Calculated properties

Within MS2, LiPdGa2 [Fm-3m] (at 15 GPa) is found to have a calculated VBM–CBM gap of 0.00 eV.